DFT results

At the PBEsol ΔSCF on r²SCAN+rVV10 geometries level, a C atom (bonded to 2 H, C and Ga; C-C 1.53 Å, C-Ga 1.98 Å; one of 2 alike) of intact adsorbed GaEt3 on hydroxylated (-111) face of monoclinic-phase ZrO₂ bearing 4.5 bridging OH groups per square nanometer (at a coverage of 0.75/nm²) (remark: its lab check passed, but had no case like this; a bond of the surface opens) shows a binding energy Eb of the carbon 1s level with respect to the vacuum level of the surface without adsorbates (calibrated to one measured line) of 288.14 eV. At the DD-PBE0 on HSE06 geometries level, the Co–Ga complex (Coᵢ–Ga_Si) in Si (charge 0, spin 1, about C3v symmetry, nucleus: Si with 3 Si at 2.35 to 2.36 Å, 1 Ga at 2.45 Å and 1 Co at 2.72 Å, 2.72 Å from the atom with the most spin, mean of 3 alike) shows a net unpaired spin inside the atomic Voronoi polyhedron of 0.016 electrons. According to LAK on r²SCAN geometries, an O atom (neighbours Zn at 1.96 Å (which has 3 O), Zn at 2.00 Å (4 O), In at 2.16 Å (5 O), In at 2.20 Å (4 O); 2.58 Å from the defect) at an O vacancy (charge 0; the missing O was bonded to 2 In and 1 Zn; nearest metals In at 1.8 Å, Zn at 2.0 Å, In at 2.1 Å, In at 3.5 Å and Ga at 3.5 Å) in non-crystalline In–Ga–Zn oxide with [In]:[Ga]:[Zn] = 4:2:3 (remark: such values missed their lab check; a learned potential made the glass) has a ¹⁷O quadrupolar coupling constant C_Q of -2.11 MHz and an electric-field-gradient (EFG) asymmetry η of 0.65. At the r²SCAN-D4/SMD//B3LYP-D4 level, the aqueous cleavage of the Zn-O bond of Zn(OH)(H2O)2-OZn(OH)(H2O)2 (a cluster model of an oxide of In, Ga, Zn or Sn, such as IGZO or ITO) by two HF (3 further explicit waters, etchant at 1 mol/L, its parts already together, an alternative to the lowest path found, a path on which the metal first binds the new group) (remark: this method missed its lab check; the metal has fewer neighbors than in many solids, so may react far more easily than its film; the metal may hold too few waters; ωB97M-V's barriers on metals are below measured ones; forms with a further bridge, which can be much lower, were left out) shows a Gibbs energy of activation at 25 °C taken as the largest increase from the reactants or any preceding minimum of 31.7 kJ/mol. According to harmonic transition-state theory on RPBE//rev-vdW-DF2, bond scission in RuCl₂(CO)₃* giving RuCl₂(CO)₂* and CO* on the Al-terminated (100) facet of RuAl bearing 14.9 Al adatoms per nm² (periodic surface cell of 1.07 square nanometres) (remark: it may split as it lands; the layer is metastable; only an estimate, as no saddle converged; may be too fast, as any rise to the separated fragments isn't counted; further bonds break past the saddle) has a log10 of the rate constant of the forward reaction in s⁻¹ at 200 °C of 5.4, a log10 of the rate constant of the forward reaction in s⁻¹ at 300 °C of 6.7 and a log10 of the rate constant of the forward reaction in s⁻¹ at 400 °C of 7.7. At the r²SCAN+rVV10 level, an N atom (in C6H18N3Ta; bonded to 2 C and Ta; N-C 1.46 Å, N-Ta 1.94 Å) of the adsorbed product of the step O-H* + O-Ta(NMe2)4* → (O)2Ta(NMe2)3* + HNMe2 (earlier: Ta(NMe2)5 binds at O-H and loses NMe2 as HNMe2) on amorphous InGaZnO₄ with 6.9 OH groups/nm² (at a coverage of 0.86/nm²) (remark: one small patch, and a learned potential made the glass; the surface is metastable, as it has a lower form; the product may have lower forms) shows a height h above the top non-H atom of the adsorbate-free slab of 1.4 Å. At the r²SCAN+rVV10 level, an O atom (bonded to C, and to Hf of the surface) of intact adsorbed CO on bare m-HfO₂(001) surface (at a coverage of 0.95/nm²) (remark: the surface is metastable, as it has a lower form; a bond of the surface opens) shows a bond distance R(O–C) of 1.27 Å, a distance from adsorbate O to the bonded surface Hf atom of 2.10 Å and a height h above the top non-H atom of the adsorbate-free slab of 0.5 Å. At the LDA level, a bilayer of α-In2Se3-type Al2Te3 (fourfold side down) on α-In2Se3-type Al2Te3 (fourfold side up) sliding from AcBbA BcCaB to AcBbA CaAbC stacking (sites lettered from the bottom, anions in capitals) (remark: not checked against measurements) shows a cell parameter a (kept at the isolated-layer value) of 4.035 Å, a change in the electrostatic potential offset (upper vacuum plateau minus lower) of 33.8 mV, a magnitude of ΔP_2D/2 on switching (out-of-plane dipole per unit area) of 0.150 pC/m, a critical shear stress for interlayer sliding of 301 MPa, a 2D elastic tensor component C11 of one layer of 80.4 N/m and a 2D elastic tensor component C12 of one layer of 27.4 N/m. At the r²SCAN+rVV10 level, a slab model of the tetragonal ZrO₂ (101) surface (P42/nmc, free-standing, 6 cation layers) (indexed on a 3.6 × 3.6 × 5.2 Å cell, with 2 H2O taken up on each face, doped with 1 Al for Zr and 1 interstitial H per 45 Å² cell, dopants in the second cation layer) (remark: not checked against measurements) shows a ΔE_sol(Al) (corundum + H₂O in, monoclinic ZrO₂ out) of 0.566 eV per Al. According to r²SCAN, an added oxygen atom in amorphous Ti₄₂Si₈N₅₀ (averaged over the simulated samples) (remark: not checked against measurements; the glass itself settled at a site, which makes this unsure; a saddle's energy may be too low, if the glass itself settled; a most stable site has a host atom moved to another place, and a lower one may have been missed; a learned potential made the glass) has a quantum zero-point correction to the diffusion activation energy of -0.03 eV. At the r²SCAN+rVV10 level, a surface Ni atom (bonded to 4 Si, and to C of the adsorbate; 0.2 Å above the adsorbate-free surface's top heavy atom) beside intact adsorbed Cr(CO)6 on bare NiSi(010), in the setting Pnma, whose b is the shortest axis (coverage 0.89 per nm²) (remark: the thin slab distorts; the surface is metastable, as it has a lower form; at best metastable, as a reacted form is lower) shows a distance from Ni to its nearest bonded Si neighbour of 2.31 Å, a largest bond length d(Ni–Si) of 2.33 Å and a nickel–carbon bond distance to the adsorbate of 2.04 Å. At the r²SCAN molecular dynamics level, the recoil ejection of Cl from the surface of initially bare Mo(100), then modified (added Cl: 5.1 per nm²) (kick along the outward normal to the Cl atom, which has 2 Cl-Mo bonds to the surface and is outermost, 0.79 nm² cell at 0 K, one trajectory after a recoil of 4.962 eV) shows an upward displacement of the Cl atom at 10.16 fs of 0.51 Å, an upward displacement of the Cl atom at 22.25 fs of 1.04 Å, an upward displacement of the Cl atom at 36.76 fs of 1.58 Å, an upward displacement of the Cl atom at 51.25 fs of 2.02 Å and an upward displacement of the Cl atom at 71.91 fs of 2.55 Å.